Computed values

AlN (aluminium nitride), Be_Al–Be_Al, charge -1, spin 1/2, about Cs symmetry, nucleus: Al with 4 N at 1.87 to 1.91 Å, 1.88 Å from the atom with the most spin, mean of 2 alike | DD-PBE0 on HSE06 geometries (remark: the isotropic part lacks core polarization) | isotropic hyperfine parameter a for ²⁷Al -29.8 MHz | ²⁷Al anisotropic hyperfine constant b (A∥ = a + 2b) 1.04 MHz
α-aluminum(III) oxide (#167), Rh_i defect, charge 0, spin 1/2, about C1 symmetry, nucleus: Al with 5 O at 1.80 to 1.98 Å, 2.42 Å from the atom with the most spin | r²SCAN on HSE06 geometries (remark: the isotropic part lacks core polarization) | isotropic hyperfine parameter a for ²⁷Al -25.5 MHz | ²⁷Al anisotropic hyperfine constant b (A∥ = a + 2b) 0.57 MHz